Simulation summary

Sc2AgSn [Fm-3m, #225] by HSE06 => calculated energy band gap 0.00 eV